BrLaO (P4/nmm, tetragonal) by r²SCAN => electron mass m* in the basal (ab) plane 0.71 m_e, electron effective mass along c 1.7 m_e
Ta<sub>5</sub>W<sub>4</sub> (I4/mmm, tetragonal) by r²SCAN (remark: metallic, and in good metals electrons carry most of the heat) => B/G 3.61, longitudinal acoustic velocity 4.37 km s⁻¹, speed of sound (transverse waves) 1.96 km s⁻¹, average speed of sound 2.22 km s⁻¹, θ<sub>Debye</sub> 257 K, κ<sub>min</sub> 0.70 W m-1 K-1
F<sub>3</sub>InK (C2/m, monoclinic) by r2SCAN shifted to the HSE06 gap => long-wavelength index of refraction 1.57, high-frequency relative permittivity 2.46, n(589 nm) 1.60, optical anisotropy Δn in the long-wavelength limit 0.075, birefringence at 589 nm 0.100, constringence 25
Ba<sub>3</sub>Br<sub>4</sub>F<sub>4</sub>Pb (P4mm, tetragonal) by r2SCAN+rVV10 => effective mass of holes in the a–b plane 3.2 m_e